Crystal	Symmetry	Case	Functional	Remark	Result
MoAgLiO4	No. 82	(100) surface, 7.6 Å film	HSE06	-	VBM depth below vacuum 8.0 eV
Ga2Fe6B	No. 157	neutral vacant Ga site (VGa), 27-atom cell, from the pure elements	BEEF-vdW	doubtful: it includes the strain energy of another functional's geometry	E_f 2.1 eV
ordered Sr0.5Ca0.5IrSi	No. 99	neutral vacant Si site (VSi) (site 1 of 2), 24-atom cell	LDA	-	average DOS within approximately ±0.4 eV of the Fermi level 0.510 states/eV per atom
Ti4As3	No. 220	Si at the As position (SiAs), 1 in 12	PBEsol	-	average DOS within approximately ±0.4 eV of the Fermi level 0.758 states/eV per atom
ordered AgCl0.5Br0.5	No. 42	(100) surface, 5.6 Å film	N12-SX	-	calculated energy band gap 3.0 eV
Ta4Mo3	R-3m	(0001) surface, 13.1 Å film	HSE03	-	average DOS within approximately ±0.2 eV of the Fermi level 0.765 states/eV per atom
LiInPb2O6	R3	Sn substituting for In, 1 in 4	HSE06	-	calculated widest DOS gap near the Fermi level EF 1.363 eV; calculated ε(lowest unoccupied) − ε(highest occupied) 0.000 eV
CuPt4Nb5	No. 123	(110) surface, 7.9 Å film	HSE06	doubtful: it includes the strain energy of another functional's geometry	surface formation energy 2.5 J/m^2
RhZnYGe2	No. 119	-	r²SCAN	-	average DOS within approximately ±0.2 eV of the Fermi level 0.357 states/eV per atom
PdMnTe2	No. 160	2D slab, 1 layer	HSE06	-	average DOS within approximately ±0.2 eV of the Fermi level 0.380 states/eV per atom; spin polarisation in the vicinity of the Fermi level 31.55 %; largest on-site spin moment 4.359 Bohr magnetons
Pt3Fe	No. 123	Co at the Pt position (CoPt) (site 2 of 2), 1 in 24	r²SCAN	-	average DOS within approximately ±0.4 eV of the Fermi level 0.663 states/eV per atom; spin polarisation in the vicinity of the Fermi level 2.44 %; largest on-site spin moment 3.629 Bohr magnetons
ZnPb3S4	Pm-3m	-	SevenNet-l3i5 (machine-learned potential)	-	V/N 25 Å^3/atom